Calculated properties

| Crystal | Symmetry | System | experimental value | Theory | Remark | Result |
|---|---|---|---|---|---|---|
| Ba3Y2O5 | I4/mmm, tetragonal | - | - | r2SCAN+rVV10 | - | compression modulus 46 GPa |
| La8Ga15SbO36 | Cm, monoclinic | - | - | HSE06 | - | V/N 13 Å³/atom |
| SrMn4(PO4)6 | R-3, rhombohedral | - | - | r2SCAN+U | - | maximum local magnetic moment 2.61 Bohr magnetons; magnetisation μ_0M 0.00 T; energy gain of the FM state over the most stable alternative spin configuration -4 meV per magnetic atom |
| NaZnAs | P4/nmm, tetragonal | - | - | G0W0 with spin-orbit coupling | - | theoretical band gap E_g 1.4 eV |
| chalcopyrite Ga0.5Al0.5As | - | - | - | r²SCAN | - | V/N 23 Å³/atom |
| KYGeO4 | Pnma | (010) surface | - | r2SCAN+rVV10 | - | surface energy per unit area 0.8 J m-2 |
| NaBa3Hf3O8F3 | P4/nmm, tetragonal | no spin | - | r2SCAN+rVV10 | - | ΔH_f -3.7 eV/atom |
| GeAs2Te4 | P6_3mc, hexagonal | - | GeAs2Te4 (trigonal, R-3m): density = 6.26 g/cm³ (X-ray density) | rev-vdW-DF2 | - | mass density 6.17 g/cc; decomposition energy (negative if stable) 32 meV per atom |
| Zr4TcPd11 | I4/mmm, tetragonal | - | - | r²SCAN | - | theoretical band gap E_g 0.0 eV |
| La3Cu3P4 | R-3m, rhombohedral | - | - | r²SCAN | - | magnetic moment per atom 0.0 μ_B/atom |
| SrLa2Al3O9 | P-3m1 | - | - | r²SCAN | - | V/N 11 Å³/atom |
| Fe7Pd3 | C2/m, monoclinic | - | - | r²SCAN | - | decomposition energy (negative if stable) 32 meV per atom; electronic DOS g(E_F) 0.67 per eV per atom |
| Cs3LiSi4 | Pnma | - | - | r²SCAN | - | compression modulus 17 GPa |
| V2MoO7 | P213 | - | - | r2SCAN+U | - | compression modulus 55 GPa |
| H2SiCO | I2_12_12_1, orthorhombic | - | - | r2SCAN+rVV10 | - | shear elastic modulus 34 GPa; Young's modulus E 83 GPa |
| Ti3BO | Pmn21 | (010) surface | - | PBEsol | - | surface energy per unit area 2.2 J m-2 |
| LiY2SbO6 | R3, rhombohedral | - | - | r²SCAN | - | compression modulus 122 GPa |
| KTh2O2 | I4/mmm, tetragonal | - | - | r2SCAN+rVV10 | the magnetic order is undecided | magnetic moment per atom 0.1 μ_B/atom |
| Cs5RbPtTe2 | Amm2, orthorhombic | (010) surface | - | r2SCAN+rVV10 | - | surface energy per unit area 0.3 J m-2 |
| Ni2SnSb | Pmma, orthorhombic | (011) surface | - | RPBE | - | RPBE-calculated hydrogen adsorption energy ΔE_H* -0.32 eV |
| Ta8CuSe2 | P-4m2 | - | - | r²SCAN | - | mass density 14.03 g/cc; decomposition energy (negative if stable) 158 meV per atom; cohesive energy (E_coh) 6.74 eV/atom; electronic DOS g(E_F) 0.78 per eV per atom |
| β-TlB3O5 | - | substitutional N on the O site | - | the study of a defect (r2SCAN, against HSE06's band edges) | - | defect formation energy for a midgap Fermi level, minimized over the allowed atomic chemical potentials 2.20 eV |
| KCaAu2As2 | P-3m1, trigonal | - | - | r²SCAN | - | magnetic moment per atom 0.0 μ_B/atom |
| La2MnTaO6 | P2_1/c, monoclinic | (100) surface | - | r²SCAN | - | surface energy per unit area 0.7 J m-2 |